Simulation summary

The (010) surface of ZrTiSiGe (Pm) (12.9 Å film) was studied in PBEsol, where its vacuum work function equals 3.78 eV. Within LDA, neutral O in an interstitial position (O_i) in Cs3IrF6 (C2/m, no. 12) (30 atoms per supercell) (remark: doubtful: differences from other cells or methods may come from unequal k-meshes, smearings or other settings) is found to have a largest atomic spin magnetic moment of 0.878 μ_B. The (010) facet of MgZnS2 (Pnma, no. 62) (9.1 Å thick film) was studied in PBEsol, where its IP equals 5.84 eV. Within r²SCAN, the (010) facet of Na2Li2NpO5 (Cm, no. 8) (9.0 Å thick film) is found to have a largest atomic spin magnetic moment of 1.270 μ_B. Within HSE06, Ba4Mg4AsP3O2 (Amm2, no. 38) is found to have a mass density of 4.439 g/cm^3, an average nearest-neighbor distance ⟨dNN⟩ of 2.523 Å, a length of lattice vector a of 6.151 Å, a b lattice parameter of 6.151 Å, a lattice parameter c of 16.73 Å and a mean bond length at the As site for 8-fold coordination of 3.042 Å. A Ni substitutional on Ag (NiAg) in AgTaCl6 (R-3, no. 148) (1 in every 4 substituted) was studied in N12, where its substitutional energy equals 0.70 eV. A Ta substitutional on vanadium (Ta_V) in vanadium aluminum carbide MAX phase (P6_3/mmc, no. 194) (1 in every 16 substituted) was studied in HSE06, where its density of states N(E) averaged over approximately EF ± 0.4 eV equals 0.387 states/eV per atom. Within HSE06, an In substitutional on B (InB) in magnesium boron nitride (P4/mmm, no. 123) (1 in every 8 substituted) (remark: doubtful: it includes the strain energy of another functional's geometry) is found to have a substitutional energy of 5.46 eV.